Computed values

Formula & System & Functional & Shortest bond length N-Ti [Å] & Longest bond length N-Ti [Å] & Bond length N-Hf (to the adsorbate) [Å] \\
\hline
bare TiN(100) surface & surface N atom (bonded to 5 Ti, and to Hf of the adsorbate; 0.1 Å above the adsorbate-free surface's top heavy atom) beside intact adsorbed HfCl4, adsorbed at a surface density of 0.86 × 10¹⁴ per cm² & r²SCAN+rVV10 & 2.10 & 2.23 & 2.02 \\